{"formula": "ordered MgS0.5Se0.5", "sg": "No. 156", "case": "Cl_Se defect (site 1 of 2), 1 in 8", "xc": "SevenNet-l3i5 (machine-learned potential)", "ΔE_sub [eV]": -0.35}
{"formula": "H4NiPdS2O10", "sg": "No. 2", "xc": "MACE-MPA-0 (machine-learned potential)", "K_0 [GPa]": 34}
{"formula": "Zn2BeS2Te", "sg": "No. 44", "xc": "PET-OMat-S (machine-learned potential)", "volume per atom [Å³/atom]": 21.0}
{"formula": "SnPd (100)", "sg": "No. 62", "case": "6.1 Å film", "xc": "rev-vdW-DF2", "remark": "doubtful", "DOS within ~0.2 eV of E_F [states/eV per atom]": 0.598}
{"formula": "ordered BiSbSe1.5Te1.5", "sg": "No. 8", "xc": "PBE+D3(BJ)", "E_form [eV/atom]": -0.25}
{"formula": "ScSbSe2Te", "sg": "No. 160", "xc": "PBE+D3(BJ)", "length of lattice vector a [Å]": 4.010, "c-axis length [Å]": 28.64, "density [g/cc]": 5.649, "mean NN distance [Å]": 2.760, "mean interlayer distance [Å]": 9.547}
{"formula": "AlPS4", "sg": "No. 82", "xc": "DFT-r2SCAN", "length of lattice vector a [Å]": 5.591, "c-axis length [Å]": 8.709}
{"formula": "ordered AlAs0.5Sb0.5 (11-20)", "sg": "No. 156", "case": "6.3 Å film", "xc": "DFT-PBEsol", "surface formation energy [J m-2]": 0.63}